Simulation summary

Crystal  Symmetry  Case  Theory  Remark  Result
AlMe2Cl adsorbed on fluorinated anatase TiO2(101), with 5.2 terminal F and 5.2 bridging F per nm²  -  non-dissociative adsorption, θ = 0.86 nm⁻²  rev-vdW-DF2//r²SCAN+rVV10  not checked against measurements; a bond of the surface opens  binding energy relative to ½ (Me2AlCl)2 in the gas phase (negative = more stable than the free molecule) 0.00 eV
gas-phase dissociation Te(tBu)F⁻ → TeF⁻ + tBu  -  -  ωB97M-V//ωB97X-D3(BJ)  not checked against measurements  0 K dissociation energy 0.99 eV
Be$_{17}$Ta$_2$  R$\bar{3}$m  geometry optimized at the r²SCAN level  r²SCAN + Boltzmann transport with a constant relaxation time  this method missed its lab check on Hall coefficients for a constant mean free path  low-field ordinary Hall constant at 295 K for a field applied along the a direction (positive if hole-like) 4.93 ×10⁻¹⁰ m³/C; ordinary Hall resistivity per unit field ρ$_H$/B at 295 K for weak B along c (negative for electron-like conduction) 0.925 ×10⁻¹⁰ m³/C; ordinary Hall coefficient R$_0$ in the weak-field limit at 295 K, averaged over directions (negative for electron-like carriers) 3.60 ×10⁻¹⁰ m³/C
regular Si-Si bond with added F near the interface of SiO2 on Si(001)  -  at a depth of 0.2 Å in amorphous SiO$_2$ from interface 2  TASK  one site in one model; the passivant doesn't stay bonded at the defect; the same calculation in HSE06 missed its lab check  ε(+1/-1) − E$_{VBM}$, Si 0.43 eV
4H-silicon carbide  -  Mn on the Si site, at the 2a Wyckoff position with 4 C nearest neighbours, average distance 1.88 Å  DFT-r2SCAN  -  m$_{loc}$(Mn), q = -1, PAW-sphere projection 3.46 μB; m$_{loc}$(Mn), q = -2, PAW-sphere projection 3.99 μB
methyl-terminated OSG (SiCOH) with Me/Si ≈ 0.67 (Si$_{27}$C$_{18}$O$_{45}$H$_{54}$ cell)  -  reaction Si-O + HF → Si-F + H-O of one molecule with one Si-O bond, one 1.61 Å bond taken as typical, in a 145° Si–O–Si linkage with 4 O on the attacked Si and 2 Si on the leaving-group O, on reaching the transition state  r²SCAN+rVV10  the glass is a bond-switching model; the highest of 2 saddles  QTAIM charge of the attacked Si center 3.28 e; net Bader charge on the departing O -1.56 e; Bader charge of the fluorine from the molecule -0.82 e; Bader charge on the transferred H atom 0.69 e
one oxygen atom introduced into the amorphous Ru$_{50}$Ta$_{50}$ structure  -  in one cell, at the highest saddle of the easiest endless path, with nearby atoms Ta 2.01, Ta 2.05, Ru 2.11, Ru 2.29 Å away, without zero-point energy  PBEsol on rescaled r²SCAN geometries  not checked against measurements; for H in metallic glasses such barriers are mostly above the measured ones; a learned potential made the glass  E$_a$ per atom for permeation from triplet O$_2$(g) -1.49 eV; activation energy for diffusion 1.73 eV
gaseous Te(tBu)F  -  name: (tert-butyl)fluorotellurium  B2GP-PLYP-D3(BJ)//ωB97X-D3(BJ)  not checked against measurements  IE_v 8.12 eV; first adiabatic ionization energy 8.04 eV; vertical first electron affinity 0.19 eV; adiabatic electron affinity 0.99 eV; VDE (anion) 1.87 eV